Computed values

DFT (r2SCAN) predicts that the V_Al–C complex in trinickel aluminide (space group Pm-3m) (remark: not checked against measurements; run without spin, though r2SCAN would give the crystal moments) has a base-10 logarithm of the number of vacancies per host atom needed to bind half of the carbon atoms at 100 °C of -4.1, a base-10 logarithm of the number of vacancies per host atom needed to bind half of the carbon atoms at 400 °C of -2.9 and a base-10 logarithm of the number of vacancies per host atom needed to bind half of the carbon atoms at 800 °C of -2.4. DFT (r2SCAN) gives the V_Al–C complex in titanium trialuminide (space group I4/mmm) (lowest-energy Al site) (remark: not checked against measurements) a base-10 logarithm of the number of vacancies per host atom needed to bind half of the carbon atoms at 100 °C of -8.3, a base-10 logarithm of the number of vacancies per host atom needed to bind half of the carbon atoms at 400 °C of -5.0 and a base-10 logarithm of the number of vacancies per host atom needed to bind half of the carbon atoms at 800 °C of -3.5. DFT (r2SCAN) predicts that the V_Al–C complex in scandium trialuminide (space group Pm-3m) (remark: not checked against measurements) has a base-10 logarithm of the number of vacancies per host atom needed to bind half of the carbon atoms at 100 °C of -2.3, a base-10 logarithm of the number of vacancies per host atom needed to bind half of the carbon atoms at 400 °C of -1.6 and a base-10 logarithm of the number of vacancies per host atom needed to bind half of the carbon atoms at 800 °C of -1.3. RPBE on rescaled r2SCAN geometries gives the C–vacancy complex in platinum (space group Fm-3m) (remark: not checked against measurements; run without spin, though r2SCAN would give the crystal moments) a base-10 logarithm of the number of vacancies per host atom needed to bind half of the carbon atoms at 100 °C of -3.8, a base-10 logarithm of the number of vacancies per host atom needed to bind half of the carbon atoms at 400 °C of -2.4 and a base-10 logarithm of the number of vacancies per host atom needed to bind half of the carbon atoms at 800 °C of -1.8. DFT (r2SCAN) gives the V_Si–C complex in iridium monosilicide (space group Pnma) (remark: not checked against measurements) a base-10 logarithm of the number of vacancies per host atom needed to bind half of the carbon atoms at 100 °C of -26.0, a base-10 logarithm of the number of vacancies per host atom needed to bind half of the carbon atoms at 400 °C of -14.8 and a base-10 logarithm of the number of vacancies per host atom needed to bind half of the carbon atoms at 800 °C of -9.5. DFT (r2SCAN) gives the V_Zr–C complex in zirconium mononitride (space group Fm-3m) (remark: not checked against measurements) a base-10 logarithm of the number of vacancies per host atom needed to bind half of the carbon atoms at 100 °C of -11.9, a base-10 logarithm of the number of vacancies per host atom needed to bind half of the carbon atoms at 400 °C of -6.6 and a base-10 logarithm of the number of vacancies per host atom needed to bind half of the carbon atoms at 800 °C of -4.1. PBEsol on rescaled r2SCAN geometries predicts that the V_Ru–C complex in ruthenium monosilicide (space group Pm-3m) (remark: not checked against measurements) has a base-10 logarithm of the number of vacancies per host atom needed to bind half of the carbon atoms at 100 °C of -13.1, a base-10 logarithm of the number of vacancies per host atom needed to bind half of the carbon atoms at 400 °C of -7.7 and a base-10 logarithm of the number of vacancies per host atom needed to bind half of the carbon atoms at 800 °C of -5.2. RPBE on rescaled r2SCAN geometries predicts that the V_Al–C complex in platinum dialuminide (space group Fm-3m) (remark: not checked against measurements; a lower, broken-up form of the interstitial isn't counted) has a base-10 logarithm of the number of vacancies per host atom needed to bind half of the carbon atoms at 100 °C of -13.1, a base-10 logarithm of the number of vacancies per host atom needed to bind half of the carbon atoms at 400 °C of -7.7 and a base-10 logarithm of the number of vacancies per host atom needed to bind half of the carbon atoms at 800 °C of -5.2. RPBE on rescaled r2SCAN geometries predicts that C trapped at a vacancy of Ni in Ni2Al3 (space group P-3m1) (remark: not checked against measurements) has a base-10 logarithm of the number of vacancies per host atom needed to bind half of the carbon atoms at 100 °C of -13.1, a base-10 logarithm of the number of vacancies per host atom needed to bind half of the carbon atoms at 400 °C of -7.5 and a base-10 logarithm of the number of vacancies per host atom needed to bind half of the carbon atoms at 800 °C of -4.9. r2SCAN+rVV10 on rescaled r2SCAN geometries predicts that the V_N–C complex in dititanium nitride (space group P4_2/mnm) (remark: not checked against measurements; the lowest interstitial has a host atom off its site, which may take a high barrier to reach; in the undisturbed crystal it would dissolve less, bind to vacancies much more strongly and perhaps move faster) has a base-10 logarithm of the number of vacancies per host atom needed to bind half of the carbon atoms at 100 °C of -26.8, a base-10 logarithm of the number of vacancies per host atom needed to bind half of the carbon atoms at 400 °C of -14.6 and a base-10 logarithm of the number of vacancies per host atom needed to bind half of the carbon atoms at 800 °C of -8.9. RPBE on rescaled r2SCAN geometries predicts that the V_Si–C complex in dinickel silicide (space group Pnma) (remark: not checked against measurements) has a base-10 logarithm of the number of vacancies per host atom needed to bind half of the carbon atoms at 100 °C of -16.3, a base-10 logarithm of the number of vacancies per host atom needed to bind half of the carbon atoms at 400 °C of -9.5 and a base-10 logarithm of the number of vacancies per host atom needed to bind half of the carbon atoms at 800 °C of -6.3. RPBE on rescaled r2SCAN geometries predicts that the C–vacancy complex in tantalum metal (space group Im-3m) (remark: not checked against measurements) has a base-10 logarithm of the number of vacancies per host atom needed to bind half of the carbon atoms at 100 °C of -6.5, a base-10 logarithm of the number of vacancies per host atom needed to bind half of the carbon atoms at 400 °C of -4.0 and a base-10 logarithm of the number of vacancies per host atom needed to bind half of the carbon atoms at 800 °C of -2.9.